compound	space group	functional	volume [Å³/atom]
tetragonal CuPdCaGe2	I-4m2	DFT (r2SCAN)	18.1